DFT results

Ti2As3S (P4mm, no. 99) / MACE-MPA-0 (machine-learned potential) / lowest optical phonon at the zone centre (negative if imaginary) 100.1 cm⁻¹
YZr2N3 (P-3m1, no. 164) / hybrid DFT (HSE06) / lowest optical phonon at the zone centre (negative if imaginary) 144.4 cm⁻¹
VMo3Ga2C2 (P3m1, no. 156) / DFT-PBEsol / lowest optical phonon at the zone centre (negative if imaginary) 85.82 cm⁻¹ / resistivity from phonons at 300 K (in the basal plane) 22.94 μΩ cm / resistivity from phonons at 300 K (along c) 113.5 μΩ cm / electron-phonon coupling constant λ 0.624 / electrons' mean free path at 300 K 3.579 nm
AgCuHgSiS4 (I-4, no. 82) / PET-OMat-S (machine-learned potential) / lowest optical phonon at the zone centre (negative if imaginary) 33.66 cm⁻¹ / mean lattice thermal conductivity at 300 K 0.806 W/(m K) / lattice thermal conductivity across the c axis at 300 K 0.904 W/(m K) / lattice thermal conductivity along the c axis at 300 K 0.612 W/(m K) / mean lattice thermal conductivity at 300 K with a single isotope of each element 0.808 W/(m K)
In2Al5As5Bi2 (R3m) / PET-MAD-S 1.6 (machine-learned potential) / lowest optical phonon at the zone centre (negative if imaginary) 21.77 cm⁻¹ / mean lattice thermal conductivity at 300 K 11.16 W/(m K) / lattice thermal conductivity across the c axis at 300 K 13.69 W/(m K) / lattice thermal conductivity along the c axis at 300 K 6.106 W/(m K) / mean lattice thermal conductivity at 300 K with a single isotope of each element 11.17 W/(m K)
ZnAlNO (Pmc21, no. 26) / r2SCAN+D3(BJ)-ATM / lowest optical phonon at the zone centre (negative if imaginary) 106.9 cm⁻¹ / mean electronic relative permittivity 4.160 / long-wavelength refractive index (mean over directions) 2.040
Tl2PBi (I-42d, no. 122) / DFT-PBEsol (remark: metallic, and in good metals electrons carry most of the heat; the lattice part leaves out scattering by electrons, so may be too high) / lowest optical phonon at the zone centre (negative if imaginary) 11.36 cm⁻¹ / lattice thermal conductivity along the c axis at 300 K 0.571 W/(m K)
TiAuIn (F-43m, no. 216) / DFT (LDA) / lowest optical phonon at the zone centre (negative if imaginary) 181.5 cm⁻¹
Pt9CdIn2 (P-3m1, no. 164) / DFT-PBEsol / lowest optical phonon at the zone centre (negative if imaginary) 64.00 cm⁻¹
LaHf2Ni (P4/mmm) / PET-OMat-S (machine-learned potential) / lowest optical phonon at the zone centre (negative if imaginary) 48.11 cm⁻¹
Zn6TiO8 (Fm-3m, no. 225), +1.5% strain along [111], no Poisson relaxation / DFT (r2SCAN) / lowest optical phonon at the zone centre (negative if imaginary) 52.80 cm⁻¹ / mean electronic relative permittivity 4.729 / long-wavelength refractive index (mean over directions) 2.175 / birefringence (extraordinary less ordinary index) 0.012
NaIn2GaCl4 (P2/m, no. 10) / DFT-PBEsol / lowest optical phonon at the zone centre (negative if imaginary) -36.23 cm⁻¹
BaSn2S3 (I4/mmm, no. 139) / PET-OMAD-S (machine-learned potential) / lowest optical phonon at the zone centre (negative if imaginary) -96.18 cm⁻¹
Ti2InN (R3m, no. 160) / DFT (r2SCAN) / lowest optical phonon at the zone centre (negative if imaginary) 96.05 cm⁻¹
Na4BaSb2 (R-3m, no. 166), constrained to the Na4BaAs2 lattice / DFT-PBEsol / lowest optical phonon at the zone centre (negative if imaginary) 45.70 cm⁻¹
Hf2RuRh (P4/mmm, no. 123) / DFT-PBEsol / lowest optical phonon at the zone centre (negative if imaginary) 87.92 cm⁻¹ / resistivity from phonons at 300 K (in the basal plane) 20.87 μΩ cm / resistivity from phonons at 300 K (along c) 18.94 μΩ cm / electron-phonon coupling constant λ 0.474 / electrons' mean free path at 300 K 6.030 nm